Sr4AsPCl2 (space group P2/m); r2SCAN+rVV10; effective mass of electrons at an angle of 5° to the crystallographic a axis 0.45 m_0; effective mass of electrons at an angle of 5° to the normal of the ab plane 0.47 m_0; electron mass parallel to the b-axis 0.48 m_0
CeTlTeS (space group R3m); r2SCAN+rVV10; m_e* in the ab plane 12 m_0
CuYPbSe3 (space group Cmcm); DFT (r2SCAN); electron mass parallel to the b-axis 0.46 m_0; m_e*[100] 0.46 m_0; electron effective mass along c 1.4 m_0
Bi2MnFeO6 (space group P1); r2SCAN+U; conduction-band effective mass along the [110] axis 1.0 m_0; effective mass of electrons at an angle of 2° to the normal of the ab plane 10 m_0; m_e* at 2° from [1−10] 12 m_0
CsRbKSb (space group P-3m1); r2SCAN+rVV10; m_e* in the ab plane 0.21 m_0; electron effective mass along c 0.19 m_0
C9H17NO4 (space group P21); r2SCAN+rVV10; effective mass of electrons at an angle of 18° to the crystallographic c axis 1.1 m_0; effective mass of electrons at an angle of 18° to the normal of the (100) plane 2.6 m_0; electron mass parallel to the b-axis 5.3 m_0
RuMo2Se4 (space group P-1); DFT (r2SCAN); effective mass of electrons at an angle of 9° to the crystallographic c axis 0.37 m_0; m_e* at 12° from b 0.95 m_0; effective mass of electrons at an angle of 11° to the normal of the (100) plane 3.6 m_0
NbTaMgO6 (space group P-31c); DFT (r2SCAN); m_e* in the ab plane 1.9 m_0; electron effective mass along c 5.7 m_0